Calculated properties

Calculations on CaPd6CdC (F-43m) with r²SCAN yield a ΔHf of -0.35 eV atom⁻¹.
Calculations on Fe3NiP10S2 (P-1) with PBEsol yield a ΔHf of -0.54 eV atom⁻¹.
Calculations on YWN3 (Pnma) with r²SCAN yield a ΔHf of -1.22 eV atom⁻¹.
Calculations on Hg2Sn17 (Fd-3m) with r²SCAN+rVV10 yield a ΔHf of 0.03 eV atom⁻¹.
With r²SCAN, we obtain for Sr2SnO4 (strontium orthostannate) (P4_2/ncm) a ΔHf of -2.64 eV atom⁻¹.
Calculations on AlSeBr (P3m1) with r²SCAN+rVV10 yield a ΔHf of -1.12 eV atom⁻¹.
Calculations on Ac2BeO4 (Pnma) with r²SCAN yield a ΔHf of -3.42 eV atom⁻¹.
Calculations on Zn3Ga4 (R-3) with r²SCAN yield a ΔHf of 0.11 eV atom⁻¹.
With r²SCAN+rVV10, we obtain for CsCuAl2Te4 (Ama2) a ΔHf of -0.68 eV atom⁻¹.
With r²SCAN, we obtain for KZnAlS3 (Cc) a ΔHf of -1.27 eV atom⁻¹.
With r²SCAN+U, we obtain for NaNiCr(PO4)2 (Cm) a ΔHf of -2.30 eV atom⁻¹.
Calculations on PtSnSe3 (Pnma) with r²SCAN+rVV10 yield a ΔHf of -0.42 eV atom⁻¹.
With r²SCAN, we obtain for RbKTa2O6 (R3m) a ΔHf of -2.88 eV atom⁻¹.
Calculations on Ga8Te7Se5 (P1) with r²SCAN+rVV10 yield a ΔHf of -0.51 eV atom⁻¹.
Calculations on HfGaSb (P4/nmm) with r²SCAN+rVV10 yield a ΔHf of -0.40 eV atom⁻¹.
Calculations on Ge3TeSe2 (Pnma) with r²SCAN+rVV10 yield a ΔHf of -0.14 eV atom⁻¹.
With PBEsol, we obtain for BaNi4 (P-3) a ΔHf of 0.04 eV atom⁻¹.
With r²SCAN, we obtain for Sr3MoO6 (P2_1/c) a ΔHf of -2.86 eV atom⁻¹.
Calculations on CuBe2BS4 (I-4) with HSE06 yield a ΔHf of -0.79 eV atom⁻¹.
With r²SCAN+rVV10, we obtain for Ba4Bi3TeO12 (R-3) a ΔHf of -2.13 eV atom⁻¹.
With r²SCAN, we obtain for Ta7W (Pm-3) a ΔHf of 0.02 eV atom⁻¹.
Calculations on CdPdO3 (R-3) with r²SCAN+rVV10 yield a ΔHf of -0.86 eV atom⁻¹.
With r²SCAN+U, we obtain for RbCuO (R-3c) a ΔHf of -1.03 eV atom⁻¹.
Calculations on Rb2In2O3 (R32) with r²SCAN+rVV10 yield a ΔHf of -1.56 eV atom⁻¹.
With r²SCAN+rVV10, we obtain for Rb2TlBaBi4O12 (P4/mmm) a ΔHf of -1.41 eV atom⁻¹.
With r²SCAN, we obtain for IrB (P-6m2) a ΔHf of -0.21 eV atom⁻¹.
With r²SCAN, we obtain for alpha-Ta3Ge a ΔHf of -0.31 eV atom⁻¹.
With r²SCAN, we obtain for protoenstatite (magnesium metasilicate) a ΔHf of -3.06 eV atom⁻¹. Experimentally, MgSiO3 (Pbcn) has a formation enthalpy of -3087.9 kJ/mol for Mg2Si2O6 (protoenstatite, 298 K).
Calculations on GaHfNbO6 (Pna21) with HSE06 yield a ΔHf of -2.81 eV atom⁻¹.
Calculations on LiSi7B6 (Cmce) with r²SCAN yield a ΔHf of -0.07 eV atom⁻¹.
Calculations on Ba2PbTiO6 (Amm2) with r²SCAN yield a ΔHf of -2.64 eV atom⁻¹.
Calculations on Cu21OTe16 (P1) with r²SCAN yield a ΔHf of -0.09 eV atom⁻¹.